We ran DFT-PBEsol on random substitution of zirconium by aluminum in Al3Zr (space group Pm-3m) (5.8 per 100 lattice sites, or 23% of the Zr sites) and found that its atomic RMSD from ideal lattice sites is 0.06 angstrom and its largest principal strain against the perfect crystal at equal volume (in any cell, uncertain by up to 2 points) is 0.3 %.
We ran B2GP-PLYP-D3(BJ)//ωB97X-D3(BJ) on gaseous Mo(O)Me⁻ (triplet, anion of: methyloxomolybdenum) (remark: a ground state's spin is unsure; spin-contaminated) and found that its quintet–triplet electronic energy gap (EQ − ET) is 0.10 eV.
We ran ωB97M-V/SMD//B3LYP-D4 on the aqueous oxidation of the Si-Si bond of Si(OSiH3)3-SiH3 (a cluster model of silicon under its native oxide) by peracetic acid (3 further explicit waters, etchant at 1 mol/L, multistep oxidation) (remark: this method missed its lab check) and found that its Gibbs energy change ΔG for forming the prereaction complex from the separated reactants at 25 °C is 26.6 kJ/mol, its Gibbs free energy of the intermediate (adduct) relative to the separated reactants at 25 °C is 72.0 kJ/mol, its Gibbs free energy of TS2 (Si–O bond formation, Si–Si and O–O bond cleavage, 2 H transfers) relative to the separated reactants at 25 °C is 85.5 kJ/mol and its ΔGPC relative to isolated reactants (T = 25 °C) is -522.0 kJ/mol.
When wz-Al0.75Sc0.25N with a cation-site Y concentration of 16.7% (stress-free, one quasi-random Al28Sc12Y8N48 cell, single domain) is calculated with DFT (LDA) (remark: not checked against measurements), the e33 is 2.86 C/m², the e31 is -0.83 C/m², the e15 is -0.32 C/m² and the e31,f is -3.00 C/m².
When Bi on Si's site next to interstitial N in diamond cubic Si (space group Fd-3m) (charge 0, Cs symmetry, local vibrational mode: the 3rd highest of 3, mostly of atoms other than the defect's N) is calculated with PBEsol at r2SCAN's lattice, the ω_harm (64-site cell, 1 k-point) is 566 cm⁻¹.
We ran RPBE//rev-vdW-DF2 on P2 adsorbed on Al-terminated θ-CuAl2(001) (remark: the same calculation in rev-vdW-DF2 missed its lab check; the surface itself rearranges; some starts fell apart, so it may be short-lived) and found that its E_form using PH3 gas and H2 gas as references is -1.28 eV.
When the V(O)-V(Sn) associate in cassiterite (SnO2) (in its lowest form at each charge) is calculated with DD-r2SCAN (remark: the supercell may bias an open shell's anisotropy; not checked against measurements), the dE_f/dε_∥ ((001) biaxial strain, tension positive, charge state -1, EF = E_VBM) is -180 meV/%, the strain sensitivity of the defect formation energy under [100] uniaxial tensile stress, signed minimum over orientations (q = -1, Fermi level at VBM) is -48 meV/% and the formation energy change per unit tensile strain under [100] uniaxial stress, highest value over orientations, q = -1, EF at the valence band maximum is -24 meV/%.
When the gas-phase reaction Al(CH3CH(CH2)CH3)2F → AlH(CH3CH(CH2)CH3)F + CH3C(CH2)CH3 is calculated with RPBE//PBE0-D3(BJ) (remark: the same calculation in ωB97M-V missed its lab check on main-group barriers), the single-step activation enthalpy at 298 K is 101.6 kJ/mol.
When the reaction Zn-O-H* + Hf(NMe2)4 → Zn-O-Hf(NMe2)3* + HNMe2 (next cycle's ligand exchange; following O-H* + ZnMe2 → O-ZnMe* + CH4 and then O-ZnMe* + H2O → O-Zn(OH)* + CH4; the grafted Zn is bonded to one O and one OH of the surface) on hydroxylated α-cristobalite SiO2(101) with 4.9 single silanols per nm² (1.63 nm² cell) is calculated with transition-state theory on RPBE//r2SCAN+rVV10 (remark: r2SCAN+rVV10 missed its lab check on barriers; a barrierless path may exist; a lower path may exist; the products lie above the transition state), the log₁₀ of the first-order rate constant for reaction from the adsorbed state, in s⁻¹, at 100 °C is 10.2 and the log₁₀ of the first-order rate constant for reaction from the adsorbed state, in s⁻¹, at 200 °C is 10.8.
When the elementary step CH2CHC* + O* → CHCHC* + OH* on Ir(211) is calculated with optB88-vdW//rev-vdW-DF2 (remark: not checked against measurements), the ΔE of reaction with adsorbates at infinite separation is -0.29 eV.
We ran r2SCAN on r2SCAN+rVV10 geometries on an O atom (in C5O5W; bonded to C; one of 3 alike) of reacted W(CO)6 (split into C5O5W (on Ru) and CO (on Ru)) on bare Ru(0001) slab (coverage 0.99 per nm²) (remark: other products may be lower) and found that its ground-state q_Bader(O) is -1.13 e, its O Bader charge (core-hole state, incl. hole charge) is -0.73 e, its number of electrons gained by the adsorbate on core-hole formation from Bader analysis, which overestimates the charge transfer is 0.88 and its difference between the highest and lowest initial-state O 1s shifts of like atoms is 0.31 eV.
We ran B2GP-PLYP-D3(BJ)//ωB97X-D3(BJ) on the gas-phase dissociation Ru(acac)3 → Ru(acac)2 + acac (acac: acetylacetonato) (remark: not checked against measurements) and found that its energy required to break the bond at T = 0 K is 3.33 eV.
We ran BEEF-vdW on rev-vdW-DF2 geometries on an ordered monolayer of the alcohol C18H38O (R-OH → RO* + ½ H2, R = octadecyl) on bare W(110) (4.04 molecules per nm², 2 per cell) (remark: this kind of calculation missed its lab check; such changes were mostly too negative) and found that its Φ_coated − Φ_uncoated is -2.10 eV.
When the gas-phase reaction BH2(OMe) → BH + MeOH is calculated with ωB97M(2)//PBE0-D3(BJ) (remark: not checked against measurements), the 298 K reaction enthalpy is 505.0 kJ/mol.
We ran ωB97X-D3(BJ) on the product complex in the MoO2(SiH3)I + SiH3I silylation channel of the gas-phase MoO2I2 + Si2H6 reaction (singlet) and found that its d(Mo–I) for the bond broken by the reaction is 2.85 angstrom, its Mayer bond order of the Mo–I bond broken in the reaction is 0.52, its breaking Si–Si bond length is 6.12 angstrom, its Mayer index for the Si–Si bond that undergoes scission is 0.00, its separation of the molybdenum and silicon atoms between which the reaction forms a bond is 2.54 angstrom and its Mo–Si Mayer BO (bond made in the reaction) is 0.89.
We ran scalar-relativistic CCSD(T) on an isolated pair of neutral Fe and Sn atoms (lowest electronic state found, classical scattering by the repulsive part of the potential, by centre-of-mass energy) (remark: not checked against measurements; less sure, as one determinant describes the pair poorly) and found that its transport cross section at 100 eV is 4.46 Å² and its transport cross section at 300 eV is 2.77 Å².
We ran RPBE//rev-vdW-DF2 on the reaction SiH4* + Cl* → SiH3* + HCl* on Ni/Si-terminated NiSi(010) (axes b < a < c) and found that its activation energy Ea (reference: reactants adsorbed separately) is 1.20 eV.
We ran RPBE//r2SCAN+rVV10 on the reaction OMe* → O* + CH3* (ligand's decomposition on a metal; following MeOH → OMe* + H) on bare Mo(110) (1.12 nm² cell) (remark: a structure isn't fully relaxed) and found that its ΔE‡ is 1.17 eV and its reverse barrier is 2.48 eV.
When the reaction [C6H6N]* + Ru(tmm)(CO)3 → [C6H6N]Ru(tmm)(CO)2* + CO (Ru(tmm)(CO)3 = tricarbonyl(trimethylenemethane)ruthenium) at a full inhibitor layer of aniline (bound by aniline → C6H6N* + ½ H2; 4.5 per nm²) on bare TiN(100) surface (1.78 nm² cell) is calculated with r2SCAN+rVV10 (remark: not checked against measurements; from a constrained structure, not a true saddle), the transition-state energy referenced to the reactants at infinite separation is 5.30 eV.
When the gas-phase ion-pair formation e⁻ + GeCl2(SMe2) → GeCl(SMe2)⁺ + Cl⁻ + e⁻ is calculated with B2GP-PLYP-D3(BJ)//ωB97X-D3(BJ) (remark: not checked against measurements), the Eth (thermochemical, 0 K) is 6.73 eV.
When the reaction CH3* + H* → CH4(g) (recombinative desorption) at the two atoms of one dimer (Si-CH3 and Ge-H) on otherwise hydrogen-terminated Si(001) 2x1 surface (2.36 nm² cell) is calculated with transition-state theory on rev-vdW-DF2//r2SCAN+rVV10 (remark: r2SCAN+rVV10 missed its lab check on barriers; a higher saddle may lie on the way; other bonds change too; the surface rearranged as it relaxed), the common logarithm of the reaction rate constant over the barrier (s⁻¹) at T = 400 °C is -3.8, the common logarithm of the reaction rate constant over the barrier (s⁻¹) at T = 600 °C is 0.2, the common logarithm of the reaction rate constant over the barrier (s⁻¹) at T = 800 °C is 2.7 and the common logarithm of the reaction rate constant over the barrier (s⁻¹) at T = 1000 °C is 4.4.
When SiF3/Rh(211) is calculated with RPBE//rev-vdW-DF2 (remark: the same calculation in rev-vdW-DF2 missed its lab check), the formation energy E_f with respect to gaseous HF, SiH4 and H2 is -4.08 eV.
We ran scalar-relativistic r2SCAN on the Ru + Re system (two neutral atoms in free space) (lowest electronic state found, classical scattering by the repulsive part of the potential, Ru striking Re at rest, by laboratory energy) (remark: not checked against measurements) and found that its nuclear stopping cross-section εn at an incident energy of 154 eV is 332 eV Å², its nuclear stopping cross-section εn at an incident energy of 463 eV is 686 eV Å², its nuclear stopping cross-section εn at an incident energy of 1543 eV is 1380 eV Å² and its nuclear stopping cross-section εn at an incident energy of 4628 eV is 2330 eV Å².
We ran ωB97M-V/C-PCM//B3LYP-D4 on OH⁻-induced Si–Si cleavage of SiH2(SiH3)-SiH3 in water (cluster model for Si) (3 further explicit waters, etchant at 1 mol/L, associative path) (remark: this method missed its lab check; the change with temperature is unreliable) and found that its log10 of the pseudo-first-order Eyring rate constant per bond in s⁻¹ at 80 °C and 1 mol/L etchant is 4.7.